First-principles data

We ran dielectric-dependent r2SCAN hybrid on r2SCAN geometries on Sc on Ga's site at the threading mixed (a+c) dislocation in GaN in P63mc (Burgers vector 1/3⟨11-23⟩, line along [0001], glide plane (1-100), lowest core structure found, one defect per 10.4 Å of line) (remark: the same calculation in r2SCAN missed its lab check in Si; may not be converged with the cell's size) and found that its dislocation binding energy of the defect with charge 0, positive if attractive is 1.40 eV.